First-principles data

| Formula | Space group | Theory | Remark | net magnetization [μB/atom] |
|---|---|---|---|---|
| Li4CdGe2Te3Se4 | C2 | r2SCAN+rVV10 | - | 0.00 |
| CsAgSiTe3 | C2/m | r2SCAN+rVV10 | - | 0.00 |
| Al4SbAs3 | P-43m | r2SCANh | - | 0.00 |
| Li7Co8C32O32I | R3m | r2SCAN | - | 0.00 |
| Sr2CuZn | P6_3/mmc | r2SCAN+rVV10 | - | 0.00 |
| Ga2ZrSe2S2 | R3m | r2SCAN | - | 0.00 |
| triclinic CuWO4 | P-1 | r2SCAN+U | - | 0.00 |
| Mn3FeSiB4 | Immm | r2SCAN | - | 0.00 |
| Na2La2Ti3O10 | I4/mmm | r2SCAN | - | 0.00 |
| Sc4Si2N | Pbam | PBEsol | - | 0.00 |
| Ni7Pt4Te | Immm | r2SCAN | the magnetic order is undecided | 0.57 |
| Mo3S7Br4 | R-3m | r2SCAN+D4 | - | 0.00 |
| Ca6(BrO)2(O2)5 | P-1 | r2SCAN+rVV10 | - | 0.00 |
| CdV2O4(OH)2 | Pnma | r2SCAN+U | - | 0.18 |
| Ra2Sr2Ta3NbO14 | Pmm2 | HSE06 | - | 0.00 |
| TiReN3 | Cmcm | r2SCAN | - | 0.00 |
| Bi7SnSi5O20(AsO4) | P1 | HSE06 | - | 0.00 |
| HoScRe3Os | P6_3mc | r2SCAN | 4f moments left out | 0.00 |
| BAs | P42/mnm | r2SCAN | - | 0.00 |
| Cs2HfO3 | P6_3/mcm | HSE06 | - | 0.00 |
| PbCu2O3 | Pmmn | HSE06 | - | 0.00 |
| RbGa3O5 | Pmma | r2SCAN | - | 0.00 |
| monoclinic silver orthovanadate | - | r2SCAN | - | 0.00 |
| Sc3Ti13C8 | Pm-3m | r2SCAN | the magnetic order is undecided | 0.14 |
| Ti29N30 | P-1 | r2SCAN | - | 0.00 |
| ThGe | Cmcm | r2SCAN | - | 0.00 |
| Cu3ZnAlSnO6 | C2 | r2SCAN | - | 0.00 |
| Ca2YPt2 | R-3 | r2SCAN | - | 0.00 |
| NaYSn | P-62m | r2SCAN | - | 0.00 |
| LaC6 | P6_3/mmc | r2SCAN+rVV10 | - | 0.00 |
| lutetium tungstate | R-3c | r2SCAN | - | 0.00 |
| BaGa2Se4 | I422 | r2SCAN+rVV10 | - | 0.00 |